With HSE06 on r²SCAN geometries, we obtain for an H atom (neighbours Ga at 1.56 Å (which has 3 O); nearest O at 2.76 and 2.79 Å) at an O vacancy holding one H (charge 0; as H on metal; the missing O was bonded to 1 In, 1 Ga and 2 Zn; nearest metals Ga at 1.9 Å, Zn at 2.4 Å, Zn at 2.5 Å, In at 2.9 Å and Ga at 3.4 Å) in a-InGaZnO4 (cooling rate 270 K/ps) (remark: a learned potential made the glass; this form is never the stable one in HSE06) a net s spin on the atom (in its PAW sphere) of 0.001 electrons.
With LAK on r²SCAN geometries, we obtain for a Ga atom (neighbours O at 1.85, 1.86, 1.88 and 1.90 Å; nearest metal Zn at 2.83 Å; 4.6 Å from the defect) at an O vacancy (charge +1; the missing O was bonded to 1 In and 2 Ga; nearest metals In at 2.1 Å, Ga at 2.1 Å, Ga at 2.8 Å, Ga at 3.2 Å and Ga at 3.3 Å) in amorphous In-Ga-Zn-O (In:Ga:Zn = 1:3:2) (remark: a learned potential made the glass; it may ionize in a larger cell; this form is never the stable one in HSE06) a net s spin on the atom (in its PAW sphere) of 0.008 electrons, a net p spin on the atom (in its PAW sphere) of 0.006 electrons and a net d spin on the atom (in its PAW sphere) of 0.002 electrons.
Calculations on an O atom (neighbours Ga at 1.83 Å (which has 3 O), In at 2.35 Å (7 O), In at 2.38 Å (7 O), In at 2.45 Å (6 O); 2.94 Å from the defect) at an O vacancy (charge +1; the missing O was bonded to 1 In and 2 Ga; nearest metals Ga at 1.7 Å, Ga at 1.8 Å, In at 2.5 Å, In at 3.5 Å and In at 3.8 Å) in In-Ga-O in the amorphous phase (In:Ga at. ratio 1:1) with r2SCAN (remark: a learned potential made the glass; this form is never the stable one in HSE06) yield a net s spin on the atom (in its PAW sphere) of 0.005 electrons and a net p spin on the atom (in its PAW sphere) of 0.115 electrons.
With HSE06 on r²SCAN geometries, we obtain for a Ga atom (neighbours O at 1.87, 1.91, 1.96 and 2.02 Å; H at 1.75 Å; nearest metal Ga at 2.95 Å; 1.75 Å from the defect) at an O vacancy holding one H (charge 0; as H on metal; the missing O was bonded to 3 Ga; nearest metals Ga at 1.3 Å, Ga at 1.7 Å, Ga at 2.8 Å, Ga at 3.3 Å and Ga at 3.5 Å) in Ga-Zn-O in the amorphous phase (Ga:Zn at. ratio 5:1) (remark: a learned potential made the glass; this form is never the stable one in HSE06) a net s spin on the atom (in its PAW sphere) of 0.041 electrons, a net p spin on the atom (in its PAW sphere) of 0.042 electrons and a net d spin on the atom (in its PAW sphere) of 0.011 electrons.
Calculations on an In atom (neighbours O at 2.09, 2.13, 2.14, 2.15 and 2.30 Å; nearest metal Ga at 3.18 Å; 4.09 Å from the defect) at an O vacancy (charge +1; the missing O was bonded to 1 In and 2 Ga; nearest metals Ga at 1.7 Å, In at 2.1 Å, Ga at 2.6 Å, Ga at 2.6 Å and Ga at 3.4 Å) in amorphous In-Ga-Zn oxide (In:Ga:Zn = 2:3:1) with LAK on r²SCAN geometries (remark: a learned potential made the glass; this form is never the stable one in HSE06) yield a net s spin on the atom (in its PAW sphere) of 0.001 electrons, a net p spin on the atom (in its PAW sphere) of 0.000 electrons and a net d spin on the atom (in its PAW sphere) of 0.000 electrons.
With HSE06 on r²SCAN geometries, we obtain for an O atom (neighbours Ga at 1.83 Å (which has 4 O), Ga at 1.94 Å (4 O), Zn at 2.05 Å (4 O); 2.64 Å from the defect) at an O vacancy (charge +1; the missing O was bonded to 2 Ga and 1 Zn; nearest metals Ga at 1.6 Å, Ga at 1.8 Å, Zn at 2.5 Å, Ga at 3.0 Å and Zn at 3.3 Å) in amorphous Ga-Zn oxide (Ga:Zn = 1:1) (remark: a learned potential made the glass; this form is never the stable one in HSE06) a net s spin on the atom (in its PAW sphere) of 0.011 electrons and a net p spin on the atom (in its PAW sphere) of 0.114 electrons.
With HSE06 on r²SCAN geometries, we obtain for an O atom (neighbours Zn at 2.00 Å (which has 4 O), In at 2.11 Å (5 O), In at 2.17 Å (5 O), In at 2.26 Å (4 O); 2.55 Å from the defect) at an O vacancy holding one H (charge 0; as H on metal; the missing O was bonded to 2 In and 2 Zn; nearest metals In at 1.8 Å, In at 2.0 Å, In at 2.5 Å, Zn at 2.5 Å and Zn at 2.8 Å) in amorphous In-Ga-Zn-O (In:Ga:Zn = 5:1:6) (remark: a learned potential made the glass; it may ionize in a larger cell; this form is never the stable one in HSE06) a net s spin on the atom (in its PAW sphere) of 0.005 electrons and a net p spin on the atom (in its PAW sphere) of 0.042 electrons.
With r2SCAN, we obtain for a Ga atom (neighbours O at 1.85, 1.86 and 1.90 Å; nearest metal Ga at 2.87 Å; 1.68 Å from the defect) with the most spin in its sphere at an O vacancy (charge +1; the missing O was bonded to 3 Ga; nearest metals Ga at 1.7 Å, Ga at 2.0 Å, Ga at 2.3 Å, Ga at 3.1 Å and Ga at 3.6 Å) in amorphous Ga2O3 (remark: a learned potential made the glass; this form is never the stable one in HSE06) a net s spin on the atom (in its PAW sphere) of 0.100 electrons, a net p spin on the atom (in its PAW sphere) of 0.099 electrons and a net d spin on the atom (in its PAW sphere) of 0.015 electrons.
Calculations on a Zn atom (neighbours O at 1.94, 1.96 and 1.98 Å; nearest metal Zn at 2.93 Å; 1.8 Å from the defect) with the most spin in its sphere at an O vacancy (charge +1; the missing O was bonded to 1 In and 3 Zn; nearest metals Zn at 1.8 Å, Zn at 2.0 Å, Zn at 2.4 Å, In at 2.6 Å and Zn at 3.1 Å) in In-Zn-O in the amorphous phase (In:Zn at. ratio 1:3) with HSE06 on r²SCAN geometries (remark: a learned potential made the glass; it may ionize in a larger cell; this form is never the stable one in HSE06) yield a net s spin on the atom (in its PAW sphere) of 0.047 electrons, a net p spin on the atom (in its PAW sphere) of 0.040 electrons and a net d spin on the atom (in its PAW sphere) of 0.003 electrons.
Calculations on an O atom (neighbours Zn at 1.91 Å (which has 3 O), Zn at 1.97 Å (4 O), Zn at 2.17 Å (4 O), In at 2.18 Å (5 O); 1.92 Å from the defect) at an O vacancy holding one H (charge 0; as H on metal; the missing O was bonded to 1 In and 2 Zn; nearest metals Zn at 1.8 Å, In at 2.2 Å, Zn at 2.5 Å, Zn at 2.8 Å and Zn at 3.0 Å) in amorphous In-Ga-Zn oxide (In:Ga:Zn = 1:3:6) with LAK on r²SCAN geometries (remark: a learned potential made the glass; it may ionize in a larger cell; this form is never the stable one in HSE06) yield a net s spin on the atom (in its PAW sphere) of 0.009 electrons and a net p spin on the atom (in its PAW sphere) of 0.080 electrons.
With HSE06 on r²SCAN geometries, we obtain for an In atom (neighbours O at 2.11, 2.12, 2.13, 2.21 and 2.32 Å; nearest metal Zn at 3.10 Å; 2.49 Å from the defect) at an O vacancy (charge +1; the missing O was bonded to 2 In and 2 Zn; nearest metals Zn at 1.8 Å, In at 2.2 Å, In at 2.5 Å, Zn at 2.6 Å and Ga at 3.3 Å) in amorphous In-Ga-Zn oxide (In:Ga:Zn = 1:1:2) (remark: a learned potential made the glass; this form is never the stable one in HSE06) a net s spin on the atom (in its PAW sphere) of 0.016 electrons, a net p spin on the atom (in its PAW sphere) of 0.009 electrons and a net d spin on the atom (in its PAW sphere) of 0.005 electrons.
With HSE06 on r²SCAN geometries, we obtain for a Ga atom (neighbours O at 1.84, 1.87 and 1.88 Å; nearest metal Zn at 2.80 Å; 2.07 Å from the defect) with the most spin in its sphere at an O vacancy (charge +1; the missing O was bonded to 2 Ga and 1 Zn; nearest metals Zn at 1.9 Å, Ga at 2.1 Å, Ga at 2.3 Å, Ga at 3.5 Å and Zn at 3.8 Å) in amorphous Ga-Zn oxide (Ga:Zn = 2:1) (remark: a learned potential made the glass; this form is never the stable one in HSE06) a net s spin on the atom (in its PAW sphere) of 0.083 electrons, a net p spin on the atom (in its PAW sphere) of 0.108 electrons and a net d spin on the atom (in its PAW sphere) of 0.011 electrons.
Calculations on an In atom (neighbours O at 2.14, 2.16, 2.18, 2.19, 2.27 and 2.28 Å; nearest metal Zn at 3.24 Å; 4.91 Å from the defect) at an O vacancy (charge +1; the missing O was bonded to 3 In; nearest metals In at 2.1 Å, In at 2.3 Å, In at 3.0 Å, Zn at 3.4 Å and Zn at 3.4 Å) in amorphous In-Ga-Zn oxide (In:Ga:Zn = 3:1:2) with HSE06 on r²SCAN geometries (remark: a learned potential made the glass; it may ionize in a larger cell; this form is never the stable one in HSE06) yield a net s spin on the atom (in its PAW sphere) of 0.004 electrons, a net p spin on the atom (in its PAW sphere) of 0.001 electrons and a net d spin on the atom (in its PAW sphere) of 0.001 electrons.
With r2SCAN, we obtain for a Zn atom (neighbours O at 1.91, 1.94 and 2.04 Å; nearest metal Ga at 3.01 Å; 1.86 Å from the defect) at an O vacancy (charge +1; the missing O was bonded to 1 In, 1 Ga and 1 Zn; nearest metals Ga at 1.8 Å, Zn at 1.9 Å, In at 2.4 Å, Zn at 3.3 Å and Zn at 3.4 Å) in amorphous In-Ga-Zn-O (In:Ga:Zn = 2:1:2) (remark: a learned potential made the glass; this form is never the stable one in HSE06) a net s spin on the atom (in its PAW sphere) of 0.043 electrons, a net p spin on the atom (in its PAW sphere) of 0.049 electrons and a net d spin on the atom (in its PAW sphere) of 0.007 electrons.
Calculations on an In atom (neighbours O at 1.98, 2.04, 2.09 and 2.10 Å; nearest metal In at 3.06 Å; 2.56 Å from the defect) at an O vacancy (charge +1; the missing O was bonded to 4 In; nearest metals In at 2.1 Å, In at 2.2 Å, In at 2.6 Å, In at 2.6 Å and In at 3.7 Å) in amorphous In-Ga-Zn oxide (In:Ga:Zn = 3:1:1) with HSE06 on r²SCAN geometries (remark: a learned potential made the glass; the structure isn't a minimum in HSE06; it may ionize in a larger cell; this form is never the stable one in HSE06) yield a net s spin on the atom (in its PAW sphere) of 0.004 electrons, a net p spin on the atom (in its PAW sphere) of 0.000 electrons and a net d spin on the atom (in its PAW sphere) of 0.000 electrons.
Calculations on an O atom (neighbours Zn at 2.00 Å (which has 4 O), Zn at 2.04 Å (4 O), In at 2.07 Å (4 O), In at 2.43 Å (5 O); 3.27 Å from the defect) at an O vacancy (charge +1; the missing O was bonded to 2 In and 2 Zn; nearest metals In at 2.1 Å, Zn at 2.2 Å, In at 2.3 Å, Zn at 2.5 Å and Zn at 3.5 Å) in amorphous In-Ga-Zn-O (In:Ga:Zn = 2:1:1) with HSE06 on r²SCAN geometries (remark: a learned potential made the glass; it may ionize in a larger cell; this form is never the stable one in HSE06) yield a net s spin on the atom (in its PAW sphere) of 0.006 electrons and a net p spin on the atom (in its PAW sphere) of 0.063 electrons.
Calculations on an In atom (neighbours O at 2.04, 2.11, 2.15, 2.18 and 2.22 Å; nearest metal Ga at 2.94 Å; 4.61 Å from the defect) at an O vacancy (charge +1; the missing O was bonded to 1 In and 2 Ga; nearest metals Ga at 1.7 Å, In at 2.2 Å, Ga at 2.7 Å, In at 3.4 Å and Ga at 3.4 Å) in amorphous In-Ga-Zn-O (In:Ga:Zn = 1:4:1) with r2SCAN (remark: a learned potential made the glass; this form is never the stable one in HSE06) yield a net s spin on the atom (in its PAW sphere) of 0.008 electrons, a net p spin on the atom (in its PAW sphere) of 0.005 electrons and a net d spin on the atom (in its PAW sphere) of 0.002 electrons.